Computed values

compound & case & theory & remark & result \\
\hline
gas-phase dissociative ionization e⁻ + CH2=NH → H2CN⁺ (rearranged) + H + 2 e⁻ & parent molecule: methanimine & B2GP-PLYP-D3(BJ)//ωB97X-D3(BJ) & this method's mean absolute error is over its lab check's limit & 0 K thermochemical threshold energy 10.98 eV \\
Ru (0001), bare & inhibitor layer of C6H6 (bound by C6H6 → C6H6*), grafting density 0.6 molecules/nm², 1.57 nm² simulation cell & r²SCAN+rVV10 & - & average length of the C–Ru bonds anchoring the molecules to the surface 2.15 Å; mean Bader charge summed over the atoms of a molecule's largest adsorbed fragment -0.37 e; change in the surface-normal dipole moment per cell compared with the uninhibited surface, positive if its positive end is on the vacuum side 0.59 e Å \\
BCl$_3$ + SiH$_2$ → BCl$_2$SiH$_2$Cl (insertion, gas phase) & - & r²SCAN-D4//ωB97X-D3(BJ) & - & 298 K reaction enthalpy -245.4 kJ/mol \\
melt-quenched amorphous InGaZnO$_4$ (quench rate 270 K/ps) & Zn atom (bonded to 4 O at 1.89 to 2.06 Å), sample 8, generated by quenching, no defect introduced & LAK on r²SCAN geometries & such values missed their lab check; a learned potential made the glass & ⁶⁷Zn NMR quadrupolar coupling parameter C_Q -23.9 MHz \\